low quartz (SiO2), As–Sn defect pair (As_Si–Sn_Si), charge 0, spin 1/2, about C1 symmetry, nucleus: Si with 4 O at 1.60 to 1.63 Å, 3.18 Å from the atom with the most spin
functional: HSE
remark: this charge is never the stable one; the isotropic part lacks core polarization
principal ²⁹Si hyperfine value (smallest in size): -3.81 MHz
principal ²⁹Si hyperfine value (middle in size): -4.22 MHz
principal ²⁹Si hyperfine value (largest in size): -10.6 MHz

a shorted capacitor of tetragonal (P4mm) PbTiO3 (001) between Au(001) electrodes, 16 cation planes thick, ending in TiO2 below and PbO above, fcc Au strained to fit the film, abrupt single-domain model, polarized toward the top interface
functional: RPBE on r2SCAN+rVV10 geometries
remark: the same calculation in HSE06 missed its lab check; the electrode is strained by up to 5.7%; a band edge may be pinned at the Fermi level
electron barrier (interface that the polarization points away from): 1.04 eV
electron barrier (interface that the polarization points toward): 0.27 eV
hole barrier (interface that the polarization points away from): 0.70 eV
hole barrier (interface that the polarization points toward): 1.46 eV

TaN [P-62m], Cd on N's site
functional: r²SCAN
Bader charge of Cd: -0.77 e
magnetic moment of Cd: 0.01 μB
relaxation volume: 18.1 Å³
shortest Cd-Ta distance: 2.36 Å
shortest Cd-N distance: 2.81 Å

cubic Y2O3, Fe substituting for Y (Fe_Y), on the 8a site with 6 O neighbours at a mean 2.28 Å
functional: HSE
remark: less sure for a partly filled d or f shell; a charge may not be stable; the carriers may be the host's own; the host's gap may be too narrow; this method missed its lab check
transition level above valence band (-1/-2): 5.53 eV
transition level below conduction band (-1/-2): 0.12 eV

MoCl5 adsorbed on single-layer WSe2 without a substrate, coverage 0.66 per nm², intact
functional: RPBE-D3//r2SCAN+rVV10
remark: not checked against measurements; the gap nearly closes, so it's sensitive to the cell and method
adsorption energy (negative if bound): -0.74 eV

reaction Co(acac)2* → Co(CH3C(O)CHC(CH2)O)(acac)* + H* on Si-terminated CoSi2(111) precovered with 2.7 acac per nm², 1.49 nm² cell, acac: acetylacetonate
functional: optB88-vdW//rev-vdW-DF2
remark: the same calculation in rev-vdW-DF2 missed its lab check on clean surfaces' barriers; an adsorbed state may be short-lived; the barrier may be far too high, as the path may not begin at the reactant's lowest pose; the surface itself rearranges; the layer rearranges into a higher form than its reference, and a lower one may exist; the search may have missed a lower arrangement of the layer
activation barrier from the adsorbed reactant: 1.93 eV

CrF3(01-12) at its fivefold site, reaction Cr(hfac)3* → Cr vacancy + Cr(hfac)3(g) at a top Cr atom (originally bonded to 5 F), 1.27 nm² cell
functional: HSE06-D3(BJ)//r2SCAN+rVV10
remark: not checked against measurements; a state may be metastable; crowded by its periodic images; includes a rearrangement of the surface
desorption energy of the etch product: 2.55 eV

cubic Dy2O3, Na substituting for Dy (Na_Dy), on the 8a site with 6 O neighbours at a mean 2.28 Å
functional: HSE
remark: a charge may not be stable; the host's gap may be too narrow; 4f levels left out
transition level above valence band (0/-1): 1.01 eV
transition level below conduction band (0/-1): 4.45 eV
transition level above valence band (-1/-2): 1.08 eV
transition level below conduction band (-1/-2): 4.38 eV